Simulation summary

| formula | case | method | remark | result |
|---|---|---|---|---|
| low-density a-InGaZnO4 (ρ = 5.53 g/cm³) | In atom (neighbours O at 2.09, 2.15, 2.17, 2.19, 2.20 and 2.49 Å; nearest metal In at 3.25 Å; 2.77 Å from the defect) at interstitial H (charge +1; as a hydroxyl; nearest metals In at 2.6 Å, Zn at 2.7 Å, In at 2.8 Å, Ga at 3.0 Å and In at 3.1 Å) | HSE06 on r2SCAN geometries | such values missed their lab check, which had only other elements; a learned potential made the glass; the sign means little, as η is near 1 | quadrupole coupling C_Q of ¹¹⁵In -210 MHz; field-gradient asymmetry η 0.99 |
| amorphous phase of In-Ga-Zn-O with 3:1:2 cation stoichiometry | In atom (bonded to 5 O at 2.04 to 2.24 Å), defect-free, quenched sample 4 | LAK on r2SCAN geometries | such values missed their lab check, which had only other elements; a learned potential made the glass | quadrupole coupling C_Q of ¹¹⁵In 332 MHz |
| amorphous phase of In-Ga-Zn-O with 4:1:1 cation stoichiometry | In atom (bonded to 5 O; to 6 O without the defect; 2.85 Å from the defect) at an O vacancy holding one H (charge -1; as H on metal; the missing O was bonded to 3 In and 1 Zn; nearest metals Ga at 1.7 Å, In at 1.7 Å, In at 2.5 Å, In at 2.9 Å and Zn at 3.2 Å) | HSE06 on r2SCAN geometries | such values missed their lab check, which had only other elements; a learned potential made the glass; metals trap two of the electrons, and in HSE06 such forms are almost never as stable as charge +1 | quadrupole coupling C_Q of ¹¹⁵In 301 MHz |
| amorphous phase of In-Ga-Zn-O with 1:1:2 cation stoichiometry | In atom (with a share of the trapped electrons; neighbours O at 2.09, 2.12 and 2.28 Å; nearest metal Zn at 2.53 Å; 2.9 Å from the defect) at interstitial H (charge -1; as a hydroxyl; nearest metals Zn at 2.6 Å, Zn at 2.6 Å, Ga at 2.6 Å, Ga at 2.6 Å and In at 2.9 Å) | r2SCAN | such values missed their lab check, which had only other elements; a learned potential made the glass; metals trap two of the electrons, and in HSE06 such forms are almost never as stable as charge +1; includes a lasting rearrangement of the glass | quadrupole coupling C_Q of ¹¹⁵In -393 MHz; field-gradient asymmetry η 0.84 |
| amorphous phase of In-Ga-Zn-O with 2:1:1 cation stoichiometry | In atom (bonded to 5 O; to 6 O without the defect; 2.55 Å from the defect) at an O vacancy (charge 0; the missing O was bonded to 3 In and 1 Zn; nearest metals Zn at 1.7 Å, In at 2.1 Å, In at 2.1 Å, In at 2.6 Å and In at 3.5 Å) | LAK on r2SCAN geometries | such values missed their lab check, which had only other elements; a learned potential made the glass | quadrupole coupling C_Q of ¹¹⁵In 258 MHz |
| amorphous phase of In-Ga-Zn-O with 4:2:3 cation stoichiometry | In atom (bonded to 5 O; 3.09 Å from the defect) at an O vacancy (charge +2; the missing O was bonded to 2 In and 1 Zn; nearest metals Zn at 2.0 Å, In at 2.4 Å, In at 2.6 Å, In at 3.1 Å and Zn at 3.1 Å) | r2SCAN | such values missed their lab check, which had only other elements; a learned potential made the glass | quadrupole coupling C_Q of ¹¹⁵In -214 MHz; field-gradient asymmetry η 0.86 |
| amorphous InZnO_x (In/Zn = 5/1) | In atom (bonded to 5 O at 2.08 to 2.24 Å) (the lower in coupling of 2 such), defect-free, quenched sample 2 | HSE06 on r2SCAN geometries | such values missed their lab check, which had only other elements; a learned potential made the glass | quadrupole coupling C_Q of ¹¹⁵In 257 MHz |
| amorphous InZnO_x (In/Zn = 1/2) | In atom (bonded to 6 O; 3.71 Å from the defect) at an O vacancy holding two H (charge 0; as two H on metals; the missing O was bonded to 4 In; nearest metals In at 2.3 Å, In at 2.6 Å, In at 2.6 Å, In at 2.8 Å and Zn at 3.0 Å) | LAK on r2SCAN geometries | such values missed their lab check, which had only other elements; a learned potential made the glass | quadrupole coupling C_Q of ¹¹⁵In 97 MHz |
| amorphous In-Ga-Zn oxide (In:Ga:Zn = 10:1:1) | In atom (with a share of the trapped electrons; neighbours O at 2.05, 2.15 and 2.28 Å; nearest metal In at 2.88 Å; 1.3 Å from the defect) at an O vacancy (charge 0; the missing O was bonded to 3 In; nearest metals In at 1.3 Å, In at 1.9 Å, In at 2.5 Å, In at 3.6 Å and In at 3.6 Å) | LAK on r2SCAN geometries | such values missed their lab check, which had only other elements; a learned potential made the glass; includes a lasting rearrangement of the glass | quadrupole coupling C_Q of ¹¹⁵In 308 MHz; field-gradient asymmetry η 0.35 |
| amorphous phase of In-Ga-Zn-O with 5:1:6 cation stoichiometry | In atom (bonded to 6 O at 2.12 to 2.52 Å), defect-free, quenched sample 1 | HSE06 on r2SCAN geometries | such values missed their lab check, which had only other elements; a learned potential made the glass | quadrupole coupling C_Q of ¹¹⁵In -214 MHz |
| amorphous InGaO_x (In/Ga = 3/1) | In atom (bonded to 5 O; 3.56 Å from the defect) at an O vacancy holding one H (charge -1; as H on metal; the missing O was bonded to 3 In and 1 Ga; nearest metals In at 2.0 Å, Ga at 2.1 Å, In at 2.5 Å, In at 3.3 Å and In at 3.6 Å) | HSE06 on r2SCAN geometries | such values missed their lab check, which had only other elements; a learned potential made the glass; it may ionize in a larger cell; metals trap two of the electrons, and in HSE06 such forms are almost never as stable as charge +1; includes a lasting rearrangement of the glass | quadrupole coupling C_Q of ¹¹⁵In 289 MHz |
| amorphous phase of In-Ga-Zn-O with 5:1:3 cation stoichiometry | In atom (bonded to 6 O; 3.58 Å from the defect) at an O vacancy (charge 0; the missing O was bonded to 2 In, 1 Ga and 1 Zn; nearest metals Ga at 1.7 Å, Zn at 1.7 Å, In at 2.5 Å, In at 3.0 Å and Ga at 3.5 Å) | HSE06 on r2SCAN geometries | such values missed their lab check, which had only other elements; a learned potential made the glass | quadrupole coupling C_Q of ¹¹⁵In -293 MHz |
| amorphous In-Ga-Zn oxide (In:Ga:Zn = 2:2:1) | In atom (bonded to 5 O at 2.09 to 2.27 Å) (the higher in coupling of 2 such), defect-free, quenched sample 7 | HSE06 on r2SCAN geometries | such values missed their lab check, which had only other elements; a learned potential made the glass | quadrupole coupling C_Q of ¹¹⁵In 345 MHz |
| amorphous phase of In-Ga-Zn-O with 1:2:1 cation stoichiometry | In atom (bonded to 6 O; 3.84 Å from the defect) at an O vacancy holding one H (charge -1; as H on metal; the missing O was bonded to 1 In, 2 Ga and 1 Zn; nearest metals Ga at 1.8 Å, In at 2.0 Å, In at 2.2 Å, Zn at 2.5 Å and In at 3.2 Å) | r2SCAN | such values missed their lab check, which had only other elements; a learned potential made the glass; the structure isn't a minimum in HSE06; metals trap two of the electrons, and in HSE06 such forms are almost never as stable as charge +1 | quadrupole coupling C_Q of ¹¹⁵In 126 MHz; field-gradient asymmetry η 0.49 |
| amorphous InGaO_x (In/Ga = 2/1) | In atom (bonded to 5 O at 2.06 to 2.27 Å), defect-free, quenched sample 1 | r2SCAN | such values missed their lab check, which had only other elements; a learned potential made the glass | quadrupole coupling C_Q of ¹¹⁵In -269 MHz; field-gradient asymmetry η 0.42 |
| amorphous phase of In-Ga-Zn-O with 1:1:4 cation stoichiometry | In atom (bonded to 4 O and 1 H; to 5 O without the defect; 1.83 Å from the defect) at interstitial H (charge -1; as H on metal; nearest metals Zn at 1.7 Å, In at 1.8 Å, Zn at 2.6 Å, Ga at 3.2 Å and Zn at 3.2 Å) | r2SCAN | such values missed their lab check, which had only other elements; a learned potential made the glass; usually not the lowest form at this charge | quadrupole coupling C_Q of ¹¹⁵In -360 MHz; field-gradient asymmetry η 0.59 |